r2SCAN meta-GGA gives the (101) surface of SrCuTeF [P4/nmm] (ending in Sr over CuF) a surface relaxation Δz of the outer Sr atoms (relative to the slab center, outward positive) of -0.34 Å.
r²SCAN+rVV10 predicts that the (011) surface of AuP10 [P-1] (ending in P over 3 P) has a surface relaxation Δz of the outer P atoms (relative to the slab center, outward positive) of -0.03 Å.
r2SCAN meta-GGA predicts that tetragonal intermetallic MgPd₃Al₂(001) [#123] (top layer half a plane of Mg, then Pd) has a surface relaxation Δz of the outer Mg atoms (relative to the slab center, outward positive) of -0.26 Å.
r2SCAN meta-GGA gives the (10-11) surface of Ba3O2S [P-3m1] (ending in half a plane of S over Ba) a surface relaxation Δz of the outer S atoms (relative to the slab center, outward positive) of 0.47 Å.
r²SCAN+rVV10 predicts that the (101̄4) surface plane of rhombohedral TlTmTe₂ (thallium thulium telluride) [#166] (top layer Te, then TlTm) has a surface relaxation Δz of the outer Te atoms (relative to the slab center, outward positive) of 0.04 Å.
r²SCAN+U gives the (101̄1) surface plane of rhombohedral Cs₂KVF₆ (cesium potassium vanadium fluoride) [#166] (top layer half a plane of K, then Cs) a surface relaxation Δz of the outer K atoms (relative to the slab center, outward positive) of -0.11 Å.
r2SCAN meta-GGA gives the (001) surface of Sr5Rh14B10 [Fmmm] (ending in half a plane of Rh over Sr) a surface relaxation Δz of the outer Rh atoms (relative to the slab center, outward positive) of -0.21 Å.
r²SCAN+rVV10 gives rhombohedral Li(O₂)₄(112̄0) [#166] (top layer half a plane of O, then LiO₄) a surface relaxation Δz of the outer O atoms (relative to the slab center, outward positive) of 0.29 Å.
r2SCAN meta-GGA gives cubic Laves phase HfNi₂(110) (top layer half a plane of Ni, then HfNi) a surface relaxation Δz of the outer Ni atoms (relative to the slab center, outward positive) of -0.24 Å.
r2SCAN meta-GGA predicts that the (011) surface of HfNb2C2 [Immm] (ending in Nb over C) has a surface relaxation Δz of the outer Nb atoms (relative to the slab center, outward positive) of -0.13 Å.
r²SCAN+U gives the (011) surface of Co2(TeO3)F2 [Pnma] (ending in O over Te) a surface relaxation Δz of the outer O atoms (relative to the slab center, outward positive) of -0.07 Å.
r2SCAN meta-GGA predicts that the (010) surface plane of monoclinic BiAsO₄ (bismuth arsenate) [#14] (top layer half a plane of O, then O, BiO, As, O, O, As, BiO, O, 2 O and O) has a surface relaxation Δz of the outer O atoms (relative to the slab center, outward positive) of -0.23 Å.
r2SCAN meta-GGA gives the (101̄4) surface plane of rhombohedral LiRuF₆ (lithium ruthenium fluoride) [#148] (top layer F, then F) a surface relaxation Δz of the outer F atoms (relative to the slab center, outward positive) of 0.06 Å.
r2SCAN meta-GGA gives the (101̄4) surface plane of rhombohedral AgCoS₂ (silver cobalt sulfide) [#166] (top layer S, then AgCo) a surface relaxation Δz of the outer S atoms (relative to the slab center, outward positive) of -0.17 Å.
r²SCAN+U predicts that the (011̄) surface plane of triclinic BaMoF₆ (barium molybdenum fluoride) [#2] (top layer F, then F, F and BaMo) has a surface relaxation Δz of the outer F atoms (relative to the slab center, outward positive) of -0.04 Å.
r2SCAN meta-GGA predicts that the (301̄) surface plane of monoclinic CeY₃S₆ (cerium yttrium sulfide) [#11] (top layer S, then 2 S) has a surface relaxation Δz of the outer S atoms (relative to the slab center, outward positive) of -0.14 Å.
r²SCAN+rVV10 predicts that the (011) surface plane of orthorhombic CeYbSe₃ (cerium ytterbium selenide) [#63] (top layer Se, then Se, Se and Ce₂Yb₂) has a surface relaxation Δz of the outer Se atoms (relative to the slab center, outward positive) of -0.22 Å.
r2SCAN meta-GGA gives the (001) surface plane of orthorhombic BiCuPdS₃ (bismuth copper palladium sulfide) [#19] (top layer Cu, then 2 S) a surface relaxation Δz of the outer Cu atoms (relative to the slab center, outward positive) of -0.56 Å.
r²SCAN+rVV10 gives the (100) surface plane of monoclinic CuSe₂O₅ (copper diselenite) [#15] (top layer Se, then 2 O) a surface relaxation Δz of the outer Se atoms (relative to the slab center, outward positive) of -0.01 Å.
r²SCAN+rVV10 predicts that the (001) surface of Mg2CdZnSe4 [I-42m] (ending in half a plane of Mg over 2 Se) has a surface relaxation Δz of the outer Mg atoms (relative to the slab center, outward positive) of -2.27 Å.
r2SCAN meta-GGA gives the (100) surface plane of monoclinic SrTeO₃ (strontium tellurite) [#14] (top layer O, then Te) a surface relaxation Δz of the outer O atoms (relative to the slab center, outward positive) of -0.18 Å.
r2SCAN meta-GGA predicts that orthorhombic intermetallic DyPdGa₂(110) [#63] (top layer Dy, then Pd) has a surface relaxation Δz of the outer Dy atoms (relative to the slab center, outward positive) of -0.25 Å.
r²SCAN+U predicts that the (101̄0) surface plane of trigonal La₃MnGa₅O₁₄ (lanthanum manganese gallium oxide) [#150] (top layer O, then La) has a surface relaxation Δz of the outer O atoms (relative to the slab center, outward positive) of -0.18 Å.
r2SCAN meta-GGA gives tetragonal intermetallic HfAg(100) [#129] (top layer half a plane of HfAg, then HfAg) a surface relaxation Δz of the outer Ag atoms (relative to the slab center, outward positive) of -0.05 Å and a surface relaxation Δz of the outer Hf atoms (relative to the slab center, outward positive) of -0.22 Å.
r²SCAN+rVV10 gives monoclinic C₆H₄Cl₂CuN₂S(100) [#11] (top layer 2 Cl, then C₄N₂H₂S) a surface relaxation Δz of the outer Cl atoms (relative to the slab center, outward positive) of 0.02 Å.
r²SCAN+U predicts that triclinic Rb₂Ni(H₂P₂O₇)₂·2H₂O(010) [#2] (top layer half a plane of O, then H and O) has a surface relaxation Δz of the outer O atoms (relative to the slab center, outward positive) of -0.39 Å.
r²SCAN+U gives the (010) surface plane of monoclinic LuWO₄ (lutetium tungsten oxide) [#13] (top layer 2 O, then Lu) a surface relaxation Δz of the outer O atoms (relative to the slab center, outward positive) of 0.01 Å.
r2SCAN meta-GGA predicts that the (010) surface plane of monoclinic Ba₆Ga₂O (barium gallium oxide) [#14] (top layer Ba, then Ba and Ga) has a surface relaxation Δz of the outer Ba atoms (relative to the slab center, outward positive) of -0.25 Å.
r2SCAN meta-GGA gives rhombohedral Hf₂CN(0001) [#166] (top layer half a plane of N, then Hf) a surface relaxation Δz of the outer N atoms (relative to the slab center, outward positive) of -0.31 Å.
r2SCAN meta-GGA gives rock-salt lutetium monoselenide(110) (top layer LuSe, then LuSe) a surface relaxation Δz of the outer Lu atoms (relative to the slab center, outward positive) of -0.11 Å and a surface relaxation Δz of the outer Se atoms (relative to the slab center, outward positive) of 0.12 Å.
r2SCAN meta-GGA predicts that orthorhombic intermetallic Nb₂Pt₃(011) [#71] (top layer half a plane of Pt, then Pt and Nb) has a surface relaxation Δz of the outer Pt atoms (relative to the slab center, outward positive) of -0.27 Å.
r2SCAN meta-GGA predicts that the (001) surface plane of monoclinic Rb₃NaTiO₄ (rubidium sodium titanium oxide) [#14] (top layer Rb, then O, Rb and RbNa) has a surface relaxation Δz of the outer Rb atoms (relative to the slab center, outward positive) of 0.04 Å.